Computed values

Within rev-vdW-DF2//r²SCAN+rVV10, the reaction Cl* + Si2H6 → SiH3* + SiH3Cl on Cl-terminated Si₀.₅Ge₀.₅(100)-(2×1) (one Cl per dimer atom) (1.22 nm² of surface per supercell) (remark: not checked against measurements; one random arrangement of the alloy) is found to have a ΔE_r for forming the adsorbed products from the non-interacting reactants of -0.58 eV, an energy of the separated products relative to the separated reactants of -0.64 eV and an E_des of the gaseous product of -0.06 eV. A surface Co atom (bonded to H and 9 Co, and to Si of the adsorbate; 0.1 Å above the adsorbate-free surface's top heavy atom; one of 3 alike) beside reacted SiH3(NiPr2) (split into C6H15NSi (on Co) and 2 × H (on Co)) on bare Co(0001) (coverage 1.19 per nm²) was studied in RPBE ΔSCF on r²SCAN+rVV10 geometries (remark: its lab check passed, but had no case like this; its calibration, in a metal, may not carry over; other products may be lower; about the mean of a spin-split line), where its cobalt 2p3/2 electron binding energy below the Fermi level after calibration against a single experimental peak equals 778.29 eV. Within r²SCAN ΔSCF, a Ga atom (with a share of the trapped electrons; neighbours O at 1.86, 1.91 and 1.93 Å; nearest metal In at 2.80 Å; 1.83 Å from the defect) at an O vacancy holding one H (charge -1; as H on metal; the missing O was bonded to 1 In, 1 Ga and 1 Zn; nearest metals In at 1.7 Å, Ga at 1.8 Å, Zn at 2.1 Å, Zn at 2.8 Å and Ga at 3.1 Å) in a-InGaZnO₄ cooled at a rate of 3 × 10¹² K/s (remark: not checked against measurements; a learned potential made the glass; metals trap two of the electrons, and in HSE06 such forms are almost never as stable as charge +1; without the cell's charged background, about 0.2 eV higher per unit of positive charge) is found to have a Ga 2p XPS binding energy shift vs. the mean over Ga atoms in the defect-free film of -0.36 eV. wurtzite Al₀.₆₇Sc₀.₃₃N:O with 12.5% anion-site substitution and 4.17% of cation sites vacant for charge compensation (stress-free, single Al₃₀Sc₁₆N₄₂O₆ special quasirandom structure, lowest-barrier path found without constraints for polarization reversal in 48 formula units) was studied in r²SCAN+rVV10, where its volume per cation at the transition state equals 23.23 Å3, its c/a at the transition state equals 1.524 and its calculated band gap E_g (at the transition state) equals 3.2 eV. Within ωB97M-V//ωB97X-D3(BJ), the gas-phase dissociation HfCpMe⁺ → HfMe⁺ + Cp (remark: not checked against measurements; spin-contaminated) is found to have a ΔE_diss(0 K) of 4.64 eV. Within DFT (PBEsol), the La adatom on Al/La-terminated C15 Al2La(111) (surface atoms repositioned to the most stable arrangement identified in the cell of the ideal termination) (remark: not checked against measurements) is found to have an effective formation energy E_f,eff at T = 300 °C, referenced to the stoichiometric bulk of 0.05 eV. An O atom (bonded to 2 In and 1 Ga; 1.78 Å from the defect) at interstitial H (charge -1; as a hydroxyl; nearest metals Zn at 2.5 Å, Ga at 2.8 Å, In at 2.8 Å, In at 3.0 Å and In at 3.0 Å) in amorphous In-Ga-Zn oxide (In:Ga:Zn = 2:1:1) was studied in HSE06 on r²SCAN geometries (remark: such values missed their lab check; a learned potential made the glass; it may ionize in a larger cell; metals trap two of the electrons, and in HSE06 such forms are almost never as stable as charge +1), where its ¹⁷O quadrupole coupling constant (C_Q) equals -4.28 MHz. the gas-phase reaction Sc(dmamp)3 → Sc(dmamp)2 + dmamp (dmamp: 1-dimethylamino-2-methyl-2-propoxo) was studied in ωB97M-V//PBE0-D3(BJ) (remark: not checked against measurements; the functionals disagree widely), where its BDE_298 equals 546.3 kJ mol⁻¹, its Gibbs free energy of reaction at 298 K and 1 bar equals 474 kJ mol⁻¹, its Gibbs free energy of reaction at 500 K and 1 bar equals 424 kJ mol⁻¹ and its Gibbs free energy of reaction at 700 K and 1 bar equals 374 kJ mol⁻¹. Within HSE06+rVV10 on r²SCAN+rVV10 geometries, one Zn adatom on free-standing monolayer h-BN with a four-atom hole (one N and its three neighbours) whose 6 rim atoms each carry one H (adsorbed state, 74-atom supercell of the sheet) is found to have an energy of the highest occupied state referenced to the atom-side vacuum level of -6.41 eV and a lowest unoccupied eigenvalue aligned to the electrostatic vacuum potential on the atom's side of -1.44 eV. Within r²SCAN+rVV10, bismuth-doped ZrO₂ in the polar Pca2_1 phase, Bi on 18.8% of cation sites with compensating V_O on 4.69% of O sites (stress-free, single Zr₂₆Bi₆O₆₁ special quasirandom structure, collective polarization reversal through the Pbcm intermediate with oxygen crossing the cation planes) (remark: a more distorted form of the stress-free polar phase is lower) is found to have a volume per cation at the transition state of 34.69 Å3 and a calculated band gap E_g (at the transition state) of 2.9 eV. Within PW6B95-D3(BJ)//ωB97X-D3(BJ), the gas-phase oxidative addition Ru(tmm)(CO)2 + HI → RuH(tmm)I(CO)2 (tmm: trimethylenemethane) (remark: the same calculation in ωB97M-V missed its lab check on transition metals' reaction enthalpies; a species has a lower, rearranged form; a species is a high-lying triplet, not what would really form) is found to have a ΔH_rxn at 298 K of 39.4 kJ mol⁻¹. solid Mo(C9H14Si)2 (C9H14Si has SMILES C[Si](C)(C)c1ccccc1) (molecular crystal, space group P212121, 4 formula units per primitive cell, hypothetical packing copied from the Cr analogue) was studied in rev-vdW-DF2, where its ρ equals 1.426 g/cm3, its min(a, b, c) equals 6.351 Å, its intermediate lattice parameter equals 16.884 Å and its greatest of the three unit-cell edge lengths equals 17.227 Å.